formula	symmetry	system	functional	ε∞ (AMSET input)
Cu2SnBr6	R-3	-	perturbation theory (r2SCAN)	6.8
Li2 Se3 Si1	Cmc21	-	perturbation theory (r2SCAN)	4.7
Ag1 In1 S5 Zn3	P1	-	perturbation theory (r2SCAN)	5.8
Cs1 K1 Te1	P4/nmm	-	perturbation theory (r2SCAN)	3.6
Cd1 Ga1 Sb1 Te1	Pmn21	temperature: 300, bands: hse06, carriers: electrons, doping: 19	perturbation theory (r2SCAN)	10.9
As1 Ge1 P1 Zn1	I212121	-	perturbation theory (r2SCAN)	11.8
Al2 Se4 Te1	I4/m	-	perturbation theory (r2SCAN)	8.0
Au1 Ga1 Se1 Te1	Cc	-	perturbation theory (r2SCAN)	9.5
Ga1 In3 O6	R3	temperature: 900, bands: hse06, carriers: electrons, doping: 19	perturbation theory (r2SCAN)	4.4
hafnium diselenide (HfSe2)	P-3m1	-	perturbation theory (r2SCAN)	9.5
Mg3In2Se6	R-3m	temperature: 900, bands: hse06, carriers: electrons, doping: 19	perturbation theory (r2SCAN)	6.2
Ga4GeSb2Te	I-4	temperature: 900, bands: hse06, carriers: electrons, doping: 19	perturbation theory (r2SCAN)	14.5